DFT results

According to CCSD(T)//ωB97X-D3(BJ), the gas-phase dissociative ionization e⁻ + RhMeCl → RhCl⁺ + CH3 + 2 e⁻ (remark: not checked against measurements) has a thermodynamic threshold (T = 0 K) of 11.16 eV.
At the PBEsol ΔSCF on r²SCAN+rVV10 geometries level, a C atom (in C3H9Si; bonded to 3 H and Si; one of 3 alike) of the adsorbed product of the step N-H* + SiMe3(NMe2) → N-SiMe3* + HNMe2 on Si(100)-(2×1):H,NH2 with one of each on every dimer and all NH2 along the same edge of the row (at a coverage of 0.85/nm²) (remark: not checked against measurements; the product may have lower forms) shows a C 1s binding energy shift vs. C bound to 3 H and Si in gas-phase DMATMS of -0.98 eV.
At the ωB97M(2)//PBE0-D3(BJ) level, the gas-phase reaction SiMe3(OH) → SiMe3 + OH (remark: not checked against measurements) shows a bond dissociation enthalpy at 298 K of 549.1 kJ mol⁻¹.
According to r²SCAN+rVV10, Mo_6 cluster on the clean AlN(10-10) surface (lowest-energy 2D structure, lying flat) (remark: the flat form isn't level) has a r_min(Mo-Mo) within the cluster of 2.17 Å, a shortest distance to a surface N atom of 2.02 Å, a cluster charge by Bader (QTAIM) partitioning of 0.47 e, a Σm_Hirshfeld over the cluster atoms (spin only) of 0.9 μB and a binding energy of the cluster to the surface, relative to the free cluster in the same frozen geometry (positive if bound) of 11.41 eV.
At the transition-state theory on ωB97M-V//r²SCAN+rVV10 level, the reaction N-H* + Mo(NtBu)2(NMe2)2 → N-Mo(NtBu)2(NMe2)* + HNMe2 (Mo(NtBu)2(NMe2)2 = bis(tert-butylimido)bis(dimethylamido)molybdenum) at a full inhibitor layer of acetic acid (bound by AcOH + NH2* → C2H3O2* + NH3; 4.3 per nm²) on amorphous Si3N4, surface groups: 4.3 NH2/nm² + 4.3 NH/nm² (1.16 nm² slab cell, gas phase at 10 Pa) (remark: not checked against measurements; an unconfirmed saddle; its edge-sharing tetrahedra may be unusually reactive; one patch of a glass that a learned potential made; the slab has a lower form; with estimated vibrations) shows a log10 of the reverse rate constant in s⁻¹ at 250 °C of 10.6 and a log10 of the reaction probability per surface collision at 250 °C of -18.9.
At the r²SCAN+rVV10 level, the reaction Cl* + H* → HCl(g) (recombinative desorption) at neighbouring atoms of two dimers in one row (Si-Cl and Si-H) on H-precovered Si0.5Ge0.5(001)-(2×1), reaction site excepted, under −2.0% epitaxial strain to match Si (in-plane supercell area 2.36 nm²) (remark: not checked against measurements; one random arrangement of the alloy) shows an overall reaction energy, products separated of 3.23 eV, a surface reaction energy excluding product desorption of 2.97 eV and a ΔE_des of the gaseous product of 0.25 eV.
At the r²SCAN+rVV10 level, the reaction benzotriazole → C6H4N3* + H* (by N-H scission) on clean (110) surface of molybdenum (in-plane cell area 1.12 nm²) shows a d_TS(N–H) of the bond cleaved in the reaction of 1.38 Å and a lower bound on the imaginary frequency along the reaction coordinate at the transition state of 1477 1/cm.
At the r²SCAN+rVV10 level, an O atom (bonded to W) of intact adsorbed WOCl4 on amorphous Al2O3 with 7.2 OH per nm² (coverage 0.90 per nm²) (remark: one small patch, and a learned potential made the glass; the surface is metastable, as it has a lower form; a bond of the surface opens) shows an O–W bond length of 1.68 Å and a vertical distance above the highest heavy atom of the adsorbate-free surface of 2.3 Å.